DFT results

r²SCAN run on amorphous In-Ga oxide (In:Ga = 1:2), O atom (bonded to 2 Ga; 3.90 Å from the defect) at an O vacancy (charge +2; the missing O was bonded to 1 In and 2 Ga; nearest metals Ga at 2.0 Å, Ga at 2.1 Å, In at 2.2 Å, Ga at 3.3 Å and Ga at 3.5 Å) (remark: such values missed their lab check; a learned potential made the glass) finished: oxygen-17 quadrupolar coupling C_Q = 4.53 MHz, electric-field-gradient (EFG) asymmetry η = 0.67
HSE06 on r²SCAN geometries run on amorphous In-Ga-Zn oxide (In:Ga:Zn = 10:1:1), O atom (bonded to 3 In and 1 Zn; 2.68 Å from the defect) at interstitial H (charge -1; as H on metal; nearest metals In at 1.9 Å, In at 2.2 Å, Ga at 2.9 Å, Zn at 2.9 Å and In at 3.1 Å) (remark: such values missed their lab check; a learned potential made the glass; usually not the lowest form at this charge) finished: oxygen-17 quadrupolar coupling C_Q = 3.82 MHz
r²SCAN run on amorphous In-Zn mixed oxide with a molar In-to-Zn ratio of 1:5, O atom (bonded to 4 Zn; 3.31 Å from the defect) at an O vacancy holding two H (charge 0; as two H on metals; the missing O was bonded to 4 Zn; nearest metals Zn at 1.7 Å, Zn at 2.0 Å, Zn at 2.1 Å, Zn at 2.6 Å and In at 3.1 Å) (remark: such values missed their lab check; a learned potential made the glass) finished: oxygen-17 quadrupolar coupling C_Q = 2.55 MHz, electric-field-gradient (EFG) asymmetry η = 0.25
r²SCAN with semicore states run on amorphous oxide with a metal composition of In:Ga:Zn = 1:1:2, O atom (bonded to 1 In and 3 Zn at 1.96 to 2.28 Å), quenched, defect-free, sample ID 7 (remark: such values missed their lab check; a learned potential made the glass) finished: oxygen-17 quadrupolar coupling C_Q = 2.54 MHz
HSE06 on r²SCAN geometries run on amorphous Ga-Zn mixed oxide with a molar Ga-to-Zn ratio of 1:1, O atom (bonded to 1 Ga and 2 Zn; to 2 Ga and 1 Zn without the defect; 2.36 Å from the defect) at an O vacancy (charge +2; the missing O was bonded to 2 Ga and 1 Zn; nearest metals Ga at 1.6 Å, Ga at 2.0 Å, Zn at 2.0 Å, Zn at 3.0 Å and Zn at 3.4 Å) (remark: such values missed their lab check; a learned potential made the glass; includes a lasting rearrangement of the glass) finished: oxygen-17 quadrupolar coupling C_Q = 5.18 MHz
HSE06 on r²SCAN geometries run on amorphous In-Ga mixed oxide with a molar In-to-Ga ratio of 1:5, O atom (bonded to 3 Ga; 3.27 Å from the defect) at an O vacancy holding one H (charge +1; as H on metal; the missing O was bonded to 1 In and 2 Ga; nearest metals Ga at 1.7 Å, Ga at 1.8 Å, In at 2.6 Å, Ga at 3.3 Å and In at 3.7 Å) (remark: such values missed their lab check; a learned potential made the glass) finished: oxygen-17 quadrupolar coupling C_Q = 5.74 MHz
LAK on r²SCAN geometries run on amorphous oxide with a metal composition of In:Ga:Zn = 3:1:1, O atom (bonded to 4 In; 2.63 Å from the defect) at an O vacancy with one H 2.2 Å away (charge -1; as H on metal; the missing O was bonded to 4 In; the metals nearest to the vacant site are In at 1.8 Å, In at 2.0 Å, In at 2.4 Å, In at 2.6 Å and In at 3.7 Å) (remark: such values missed their lab check; a learned potential made the glass; it may ionize in a larger cell; metals trap two of the electrons, and in HSE06 such forms are almost never as stable as charge +1) finished: oxygen-17 quadrupolar coupling C_Q = 2.50 MHz
LAK on r²SCAN geometries run on amorphous Ga-Zn mixed oxide with a molar Ga-to-Zn ratio of 1:5, O atom (neighbours Ga at 1.85 Å (which has 4 O), Zn at 1.93 Å (4 O), Zn at 2.08 Å (4 O); 2.67 Å from the defect) at interstitial H (charge -1; as H on metal; nearest metals Zn at 1.6 Å, Zn at 1.7 Å, Zn at 2.8 Å, Zn at 3.1 Å and Zn at 3.2 Å) (remark: such values missed their lab check; a learned potential made the glass; usually not the lowest form at this charge; includes a lasting rearrangement of the glass) finished: oxygen-17 quadrupolar coupling C_Q = 5.29 MHz, electric-field-gradient (EFG) asymmetry η = 0.68
HSE06 on r²SCAN geometries run on amorphous In-Zn mixed oxide with a molar In-to-Zn ratio of 5:1, O atom (bonded to 4 In; 3.84 Å from the defect) at an O vacancy holding one H (charge -1; as H on metal; the missing O was bonded to 4 In; nearest metals In at 1.9 Å, In at 2.0 Å, In at 2.3 Å, In at 2.9 Å and Zn at 3.7 Å) (remark: such values missed their lab check; a learned potential made the glass; it may ionize in a larger cell; metals trap two of the electrons, and in HSE06 such forms are almost never as stable as charge +1) finished: oxygen-17 quadrupolar coupling C_Q = -1.52 MHz
r²SCAN with semicore states run on amorphous Ga-Zn mixed oxide with a molar Ga-to-Zn ratio of 5:1, O atom (bonded to 2 Ga and 1 Zn at 1.84 to 2.01 Å), quenched, defect-free, sample ID 5 (remark: such values missed their lab check; a learned potential made the glass) finished: oxygen-17 quadrupolar coupling C_Q = 5.58 MHz
r²SCAN run on amorphous Ga-Zn oxide (Ga:Zn = 2:1), O atom (bonded to 2 Ga and 1 Zn; 3.92 Å from the defect) at interstitial H (charge -1; as a hydroxyl; nearest metals Ga at 2.4 Å, Ga at 2.4 Å, Ga at 2.7 Å, Zn at 2.8 Å and Ga at 3.1 Å) (remark: such values missed their lab check; a learned potential made the glass; metals trap two of the electrons; includes a lasting rearrangement of the glass) finished: oxygen-17 quadrupolar coupling C_Q = 5.23 MHz, electric-field-gradient (EFG) asymmetry η = 0.64
r²SCAN with semicore states run on Ga2O3 with an amorphous structure, O atom (bonded to 3 Ga at 1.85 to 1.89 Å), quenched, defect-free, sample ID 6 (remark: such values missed their lab check; a learned potential made the glass) finished: oxygen-17 quadrupolar coupling C_Q = 5.42 MHz
LAK on r²SCAN geometries run on amorphous In-Zn oxide (In:Zn = 2:1), O atom (bonded to 3 In; 2.82 Å from the defect) at two interstitial H from a split H2 (charge 0; as one H on metal and a hydroxyl; the metals nearest to either H are Zn at 1.7 Å, In at 2.1 Å, In at 2.6 Å, In at 2.8 Å and In at 2.9 Å) (remark: such values missed their lab check; a learned potential made the glass) finished: oxygen-17 quadrupolar coupling C_Q = 4.71 MHz
LAK on r²SCAN geometries run on amorphous oxide with a metal composition of In:Ga:Zn = 1:3:2, O atom (bonded to 2 In and 2 Zn at 1.95 to 2.59 Å), quenched, defect-free, sample ID 6 (remark: such values missed their lab check; a learned potential made the glass) finished: oxygen-17 quadrupolar coupling C_Q = 3.77 MHz
LAK on r²SCAN geometries run on amorphous oxide with a metal composition of In:Ga:Zn = 2:3:1, O atom (neighbours Ga at 1.84 Å (which has 4 O), In at 2.02 Å (4 O), In at 2.08 Å (5 O); 2.44 Å from the defect) at an O vacancy holding one H (charge +1; as H on metal; the missing O was bonded to 3 In and 1 Ga; nearest metals In at 2.3 Å, In at 2.4 Å, Ga at 2.4 Å, In at 2.5 Å and Ga at 2.8 Å) (remark: such values missed their lab check; a learned potential made the glass) finished: oxygen-17 quadrupolar coupling C_Q = 4.57 MHz, electric-field-gradient (EFG) asymmetry η = 0.28
LAK on r²SCAN geometries run on amorphous oxide with a metal composition of In:Ga:Zn = 1:3:6, O atom (bonded to 4 Zn; 2.83 Å from the defect) at interstitial H (charge -1; as a hydroxyl; nearest metals Zn at 2.5 Å, Zn at 2.6 Å, In at 2.7 Å, In at 2.8 Å and In at 3.1 Å) (remark: such values missed their lab check; a learned potential made the glass; metals trap two of the electrons, and in HSE06 such forms are almost never as stable as charge +1) finished: oxygen-17 quadrupolar coupling C_Q = 0.74 MHz
r²SCAN run on amorphous oxide with a metal composition of In:Ga:Zn = 1:4:1, O atom (bonded to 1 In, 1 Ga and 1 Zn; 3.05 Å from the defect) at an O vacancy with one H 2.6 Å away (charge -1; as H on metal; the missing O was bonded to 1 In and 2 Ga; the metals nearest to the vacant site are Ga at 1.4 Å, In at 1.9 Å, Ga at 2.1 Å, Zn at 3.1 Å and Ga at 3.4 Å) (remark: such values missed their lab check; a learned potential made the glass; metals trap two of the electrons, and in HSE06 such forms are almost never as stable as charge +1) finished: oxygen-17 quadrupolar coupling C_Q = 5.07 MHz, electric-field-gradient (EFG) asymmetry η = 0.37
r²SCAN run on amorphous oxide with a metal composition of In:Ga:Zn = 2:1:1, O atom (bonded to 3 In and 1 Ga; 3.88 Å from the defect) at interstitial H (charge +1; as a hydroxyl; nearest metals In at 2.5 Å, In at 2.5 Å, Ga at 2.5 Å, Ga at 2.5 Å and In at 2.9 Å) (remark: such values missed their lab check; a learned potential made the glass) finished: oxygen-17 quadrupolar coupling C_Q = 1.48 MHz, electric-field-gradient (EFG) asymmetry η = 0.85
r²SCAN run on amorphous oxide with a metal composition of In:Ga:Zn = 5:1:6, O atom (bonded to 4 In; 2.99 Å from the defect) at an O vacancy holding one H (charge -1; as H on metal; the missing O was bonded to 2 In and 2 Zn; nearest metals Zn at 2.0 Å, In at 2.0 Å, Zn at 2.2 Å, In at 2.4 Å and Zn at 3.1 Å) (remark: such values missed their lab check; a learned potential made the glass; it may ionize in a larger cell; metals trap two of the electrons, and in HSE06 such forms are almost never as stable as charge +1) finished: oxygen-17 quadrupolar coupling C_Q = -3.89 MHz, electric-field-gradient (EFG) asymmetry η = 0.29
LAK on r²SCAN geometries run on amorphous In-Zn mixed oxide with a molar In-to-Zn ratio of 1:2, O atom (bonded to 1 In and 3 Zn at 1.97 to 2.44 Å), quenched, defect-free, sample ID 3 (remark: such values missed their lab check; a learned potential made the glass) finished: oxygen-17 quadrupolar coupling C_Q = 2.59 MHz
LAK on r²SCAN geometries run on amorphous In-Ga mixed oxide with a molar In-to-Ga ratio of 1:1, O atom (bonded to 2 In and 1 Ga at 1.84 to 2.18 Å), quenched, defect-free, sample ID 5 (remark: such values missed their lab check; a learned potential made the glass) finished: oxygen-17 quadrupolar coupling C_Q = 6.05 MHz
LAK on r²SCAN geometries run on amorphous In-Ga mixed oxide with a molar In-to-Ga ratio of 2:1, O atom (bonded to 2 In and 1 Ga; 3.16 Å from the defect) at an O vacancy with one H 4.4 Å away (charge +1; as H on metal; the missing O was bonded to 1 In and 2 Ga; the metals nearest to the vacant site are Ga at 2.1 Å, Ga at 2.5 Å, In at 2.7 Å, In at 3.1 Å and Ga at 3.2 Å) (remark: such values missed their lab check; a learned potential made the glass) finished: oxygen-17 quadrupolar coupling C_Q = 4.53 MHz
r²SCAN run on low-density amorphous InGaZnO4 (5.53 g/cm³), O atom (bonded to 2 In, 1 Ga and 1 Zn; to 1 In, 1 Ga and 1 Zn without the defect; 3.37 Å from the defect) at an O vacancy with one H 2.2 Å away (charge -1; as H on metal; the missing O was bonded to 2 In and 1 Ga; the metals nearest to the vacant site are In at 1.4 Å, In at 1.9 Å, Ga at 2.9 Å, Zn at 3.0 Å and Ga at 3.1 Å) (remark: such values missed their lab check; a learned potential made the glass; it may ionize in a larger cell; metals trap two of the electrons, and in HSE06 such forms are almost never as stable as charge +1) finished: oxygen-17 quadrupolar coupling C_Q = 4.43 MHz, electric-field-gradient (EFG) asymmetry η = 0.74
LAK on r²SCAN geometries run on amorphous oxide with a metal composition of In:Ga:Zn = 2:1:2, O atom (neighbours Ga at 1.82 Å (which has 4 O), Zn at 2.02 Å (3 O), In at 2.31 Å (6 O), In at 2.42 Å (6 O); 3.15 Å from the defect) at an O vacancy holding one H (charge +1; as H on metal; the missing O was bonded to 3 In and 1 Zn; nearest metals In at 1.8 Å, Zn at 2.0 Å, In at 2.2 Å, Ga at 3.5 Å and Zn at 3.7 Å) (remark: such values missed their lab check; a learned potential made the glass; includes a lasting rearrangement of the glass) finished: oxygen-17 quadrupolar coupling C_Q = -2.54 MHz, electric-field-gradient (EFG) asymmetry η = 0.79